- GeBi2Te4, atomically thin sheet, +2% uniaxial strain along a shortest lattice vector, other dimensions held: GLLB-SC computed band-gap energy 1.54 eV
- CeAgCuGe2 (I-4m2), -1% biaxial strain in the (001) plane: DFT-PBE a 4.203 Å, unit-cell edge length c 10.80 Å, ρ 7.949 g/cc, mean nearest-neighbour (NN) spacing 2.658 Å, minimum first-shell coordination distance d_min of Ge 2.475 Å, longest Ge bond length in the first coordination shell 2.561 Å
- AuInSn2 (P-3m1): DFT-PBE average volume per atom 27.6 Å³/atom
- TiNbCo6 (P4/mmm), -2% uniaxial strain along [001]: DFT-PBEsol average volume per atom 11.1 Å³/atom
- Sr6N2BiSb (Fm-3m): PET-OMAD-S (machine-learned potential) bulk elastic modulus 51 GPa
- ScHfCu2 (P4/mmm), +0.5% uniaxial strain along [100]: MACE-MPA-0 (machine-learned potential) (remark: without LO-TO splitting) highest Γ-point phonon frequency 162 cm-1
- Nb2SnMoS8, atomically thin sheet, +3.2% uniaxial strain along a shortest lattice vector, other dimensions held: DFT-PBE E_vac − EF 5.98 eV
- AgAlV3O8 (Cm): PBE+U a 12.28 Å, b-axis length 3.801 Å, unit-cell edge length c 6.439 Å, conventional-cell β 107.5 degrees